1. carbon-doped oxide (SiCOH) with two CH3 for every three Si (amorphous Si$_{27}$C$_{18}$O$_{45}$H$_{54}$ model), one triplet O2 molecule, at one cell's lowest site, centred 2.62 Å from the nearest atom of the undisturbed glass, closest contact O to H 2.61 Å, at rest: r2SCAN+rVV10 (remark: the glass is a bond-switching model; the search can miss sites where the gas takes an electron or reacts) Bader charge of the molecule -0.03 e, share of the free molecule's spin that stays on it 0.99, bond length in the molecule 1.225 Å, largest displacement of an atom of the glass 0.39 Å, strain energy of the glass 0.01 eV
2. fluorosilicate glass (SiOF) with 7% F (modelled as Si36F8O68), one NO molecule, at one cell's bottleneck, in a ring of 9 Si and 9 O atoms, centred 1.58 Å from the nearest atom of the undisturbed glass, closest contact N to F 2.38 Å, at the transition state: r2SCAN+rVV10 (remark: the glass is a bond-switching model; the search can miss sites where the gas takes an electron or reacts; a lower path may be missing) Bader charge of the molecule -0.03 e, share of the free molecule's spin that stays on it 0.96, bond length in the molecule 1.162 Å, largest displacement of an atom of the glass 0.94 Å, strain energy of the glass 0.54 eV
3. non-crystalline SiO$_{2}$ with 1 mol of OH per 6 mol of Si (simulation cell Si$_{36}$O$_{75}$H$_{6}$), one NH3 molecule, at one cell's bottleneck, centred 0.6 Å from the nearest atom of the undisturbed glass, closest contact H to O 2.01 Å, at the transition state: r2SCAN+rVV10 (remark: the glass is a bond-switching model; what the saddle joins is unconfirmed; the barrier is only a lower bound for its path; a lower path may be missing) Bader charge of the molecule 0.04 e, longest bond length in the molecule 1.025 Å, largest displacement of an atom of the glass 2.10 Å, strain energy of the glass 2.17 eV
4. amorphous SiO2 of ordinary density, built by bond switching, one CO molecule, at one cell's lowest site, centred 3.27 Å from the nearest atom of the undisturbed glass, closest contact C to O 3.09 Å, at rest: r2SCAN+rVV10 (remark: the glass is a bond-switching model) Bader charge of the molecule 0.00 e, bond length in the molecule 1.136 Å, largest displacement of an atom of the glass 0.03 Å, strain energy of the glass 0.00 eV
5. amorphous-phase Si$_{4}$O$_{5}$N$_{2}$, one NO molecule, at one cell's bottleneck, in a ring of 7 Si, 3 N and 4 O atoms, centred 2.13 Å from the nearest atom of the undisturbed glass, closest contact N to O 2.39 Å, at the transition state: r2SCAN+rVV10 (remark: a learned potential made the glass; the search can miss sites where the gas takes an electron or reacts) Bader charge of the molecule -0.12 e, share of the free molecule's spin that stays on it 0.94, bond length in the molecule 1.173 Å, largest displacement of an atom of the glass 0.39 Å, strain energy of the glass 0.64 eV
6. methyl-terminated OSG (SiCOH) with Me/Si ≈ 0.33 (Si$_{30}$C$_{10}$O$_{55}$H$_{30}$ cell), one N2 molecule, at one cell's bottleneck, centred 0.53 Å from the nearest atom of the undisturbed glass, closest contact N to H 2.46 Å, at the transition state: r2SCAN+rVV10 (remark: the glass is a bond-switching model) Bader charge of the molecule -0.02 e, bond length in the molecule 1.113 Å, largest displacement of an atom of the glass 2.87 Å, strain energy of the glass 0.55 eV
7. amorphous-phase InGaZnO$_{4}$, one H2 molecule, at one cell's lowest site, centred 2.06 Å from the nearest atom of the undisturbed glass, closest contact H to O 2.04 Å, at rest: r2SCAN+rVV10 (remark: a learned potential made the glass; for the intact gas, which may also react with the glass) Bader charge of the molecule 0.01 e, bond length in the molecule 0.761 Å, largest displacement of an atom of the glass 0.24 Å, strain energy of the glass 0.10 eV
8. amorphous SiC:H with a hydrogen content of 42 at.% (simulation cell Si$_{40}$C$_{44}$H$_{60}$), one CH4 molecule, at one cell's bottleneck, in a ring of 9 Si and 9 C atoms, centred 1.53 Å from the nearest atom of the undisturbed glass, closest contact H to H 1.67 Å, at the transition state: r2SCAN+rVV10 (remark: the glass is a bond-switching model) Bader charge of the molecule -0.01 e, longest bond length in the molecule 1.091 Å, largest displacement of an atom of the glass 1.29 Å, strain energy of the glass 1.35 eV
9. sp²-bonded amorphous phase of BN, one HCl molecule, at one cell's lowest site, centred 2.97 Å from the nearest atom of the undisturbed glass, closest contact H to N 2.17 Å, at rest: r2SCAN+rVV10 (remark: the glass is a bond-switching model; for the intact gas, which may also react with the glass) Bader charge of the molecule -0.02 e, bond length in the molecule 1.300 Å, largest displacement of an atom of the glass 0.14 Å, strain energy of the glass 0.05 eV
10. a-SiCN:H with 21 at.% H (modeled as Si$_{46}$N$_{32}$C$_{26}$H$_{28}$), one NH3 molecule, at one cell's bottleneck, in a ring of 9 Si, 4 C and 5 N atoms, centred 1.39 Å from the nearest atom of the undisturbed glass, closest contact H to H 1.69 Å, at the transition state: r2SCAN+rVV10 (remark: the glass is a bond-switching model; for the intact gas, which may also react with the glass) Bader charge of the molecule -0.01 e, longest bond length in the molecule 1.022 Å, largest displacement of an atom of the glass 1.02 Å, strain energy of the glass 1.08 eV
11. amorphous-phase Si$_{2}$N$_{2}$O, one triplet O2 molecule, at one cell's bottleneck, centred 1.54 Å from the nearest atom of the undisturbed glass, closest contact O to N 2.22 Å, at the transition state: r2SCAN+rVV10 (remark: a learned potential made the glass; the search can miss sites where the gas takes an electron or reacts; for the intact gas, which may also react with the glass; the gas reacts beyond the saddle) Bader charge of the molecule -0.26 e, share of the free molecule's spin that stays on it 0.85, bond length in the molecule 1.248 Å, largest displacement of an atom of the glass 0.72 Å, strain energy of the glass 1.52 eV
12. borophosphosilicate glass with three B and two P to 14 Si (modelled as Si28B6P4O75), one H2 molecule, at one cell's lowest site, centred 3.06 Å from the nearest atom of the undisturbed glass, closest contact H to O 2.73 Å, at rest: r2SCAN+rVV10 (remark: the glass is a bond-switching model) Bader charge of the molecule 0.01 e, bond length in the molecule 0.747 Å, largest displacement of an atom of the glass 0.05 Å, strain energy of the glass 0.00 eV
13. organosilicate glass (SiCOH) with CH2 as a quarter of its bridges (modelled as Si32C16O48H32), one CO molecule, at one cell's lowest site, centred 2.76 Å from the nearest atom of the undisturbed glass, closest contact O to H 2.49 Å, at rest: r2SCAN+rVV10 (remark: the glass is a bond-switching model) Bader charge of the molecule -0.01 e, bond length in the molecule 1.137 Å, largest displacement of an atom of the glass 0.16 Å, strain energy of the glass 0.00 eV
14. H-free amorphous silicon oxycarbide with 9 at.% C (Si$_{42}$C$_{10}$O$_{64}$ model), one triplet O2 molecule, at one cell's lowest site, centred 3.1 Å from the nearest atom of the undisturbed glass, closest contact O to O 3.02 Å, at rest: r2SCAN+rVV10 (remark: the glass is a bond-switching model; the search can miss sites where the gas takes an electron or reacts) Bader charge of the molecule -0.01 e, share of the free molecule's spin that stays on it 0.99, bond length in the molecule 1.223 Å, largest displacement of an atom of the glass 0.02 Å, strain energy of the glass 0.00 eV
15. hydrogenated amorphous carbon (a-C:H) with 36% H (modelled as C96H54), one triplet O2 molecule, at one cell's lowest site, centred 2.63 Å from the nearest atom of the undisturbed glass, closest contact O to H 2.55 Å, at rest: r2SCAN+rVV10 (remark: the glass is a bond-switching model; the search can miss sites where the gas takes an electron or reacts; another electronic state may be lower) Bader charge of the molecule -0.06 e, share of the free molecule's spin that stays on it 0.98, bond length in the molecule 1.231 Å, largest displacement of an atom of the glass 0.04 Å, strain energy of the glass 0.00 eV
16. amorphous-phase Ta$_{2}$O$_{5}$, one H2 molecule, at one cell's lowest site, centred 3.15 Å from the nearest atom of the undisturbed glass, closest contact H to O 2.85 Å, at rest: r2SCAN+rVV10 (remark: a learned potential made the glass) Bader charge of the molecule 0.01 e, bond length in the molecule 0.748 Å, largest displacement of an atom of the glass 0.01 Å, strain energy of the glass 0.00 eV
17. hydrogenated amorphous silicon, with 10% H (modelled as H12Si108), one CO molecule, at one cell's lowest site, centred 2.5 Å from the nearest atom of the undisturbed glass, closest contact O to H 2.53 Å, at rest: r2SCAN+rVV10 (remark: a learned potential made the glass; for the intact gas, which may also react with the glass) Bader charge of the molecule -0.07 e, bond length in the molecule 1.138 Å, largest displacement of an atom of the glass 0.14 Å, strain energy of the glass 0.02 eV
18. amorphous SiBCN containing 8 atomic percent hydrogen (modeled as Si$_{28}$B$_{24}$N$_{54}$C$_{8}$H$_{10}$), one NH3 molecule, at one cell's lowest site, centred 1.95 Å from the nearest atom of the undisturbed glass, closest contact N to B 1.61 Å, at rest: r2SCAN+rVV10 (remark: the glass is a bond-switching model; for the intact gas, which may also react with the glass) Bader charge of the molecule 0.00 e, longest bond length in the molecule 1.033 Å, largest displacement of an atom of the glass 0.53 Å, strain energy of the glass 1.18 eV
19. P2O5-SiO2 glass with an atomic ratio Si:P of 8:1 (model composition Si$_{32}$P$_{4}$O$_{74}$), one Cl2 molecule, at one cell's lowest site, centred 2.92 Å from the nearest atom of the undisturbed glass, closest contact Cl to O 2.89 Å, at rest: r2SCAN+rVV10 (remark: the glass is a bond-switching model) Bader charge of the molecule 0.01 e, bond length in the molecule 1.982 Å, largest displacement of an atom of the glass 0.50 Å, strain energy of the glass 0.06 eV
20. hydrogenated amorphous silicon carbonitride (SiCN:H) with 39% H (modelled as Si36N22C28H54), one HCl molecule, at one cell's bottleneck, in a ring of 9 Si, 6 C and 3 N atoms, centred 2.03 Å from the nearest atom of the undisturbed glass, closest contact H to C 1.95 Å, at the transition state: r2SCAN+rVV10 (remark: the glass is a bond-switching model; for the intact gas, which may also react with the glass; the top is approximate, as no saddle converged) Bader charge of the molecule -0.10 e, bond length in the molecule 1.336 Å, largest displacement of an atom of the glass 0.30 Å, strain energy of the glass 0.31 eV
21. amorphous-phase Al$_{2}$SiO$_{5}$, one triplet O2 molecule, at one cell's bottleneck, in a ring of 4 Al, 2 Si and 6 O atoms, centred 1.77 Å from the nearest atom of the undisturbed glass, closest contact O to O 2.41 Å, at the transition state: r2SCAN+rVV10 (remark: a learned potential made the glass; the search can miss sites where the gas takes an electron or reacts) Bader charge of the molecule -0.09 e, share of the free molecule's spin that stays on it 0.96, bond length in the molecule 1.229 Å, largest displacement of an atom of the glass 0.71 Å, strain energy of the glass 0.86 eV
22. amorphous-phase Al$_{2}$O$_{3}$, one H2 molecule, at one cell's lowest site, centred 2.08 Å from the nearest atom of the undisturbed glass, closest contact H to O 2.00 Å, at rest: r2SCAN+rVV10 (remark: a learned potential made the glass) Bader charge of the molecule -0.03 e, bond length in the molecule 0.759 Å, largest displacement of an atom of the glass 0.07 Å, strain energy of the glass 0.09 eV
23. amorphous-phase Si$_{3}$N$_{4}$, one H2 molecule, at one cell's lowest site, centred 2.39 Å from the nearest atom of the undisturbed glass, closest contact H to N 2.24 Å, at rest: r2SCAN+rVV10 (remark: a learned potential made the glass; for the intact gas, which may also react with the glass) Bader charge of the molecule -0.03 e, bond length in the molecule 0.744 Å, largest displacement of an atom of the glass 0.07 Å, strain energy of the glass 0.03 eV
24. amorphous-phase Al$_{3}$O$_{3}$N, one H2 molecule, at one cell's lowest site, centred 2.54 Å from the nearest atom of the undisturbed glass, closest contact H to O 2.24 Å, at rest: r2SCAN+rVV10 (remark: a learned potential made the glass; for the intact gas, which may also react with the glass) Bader charge of the molecule -0.01 e, bond length in the molecule 0.749 Å, largest displacement of an atom of the glass 0.09 Å, strain energy of the glass 0.03 eV